Within PET-OMAD-S+D3(BJ) (machine-learned potential), InGaAlP3 (space group Imm2) (remark: without LO-TO splitting) is found to have a maximum zone-center phonon frequency (no LO-TO splitting) of 435 1/cm. Ba2OsO6 (space group P-3m1) was studied in r²SCAN, where its mean atomic volume equals 14 A^3/atom. Within GGA-PBEsol, Pd5SiP (space group P4/mmm) is found to have a wavenumber of the lowest-lying optical phonon at the Brillouin zone centre (negative if imaginary) of 82.96 1/cm. Within r²SCAN, InGaAs2 (space group R3m) is found to have a mean atomic volume of 26 A^3/atom.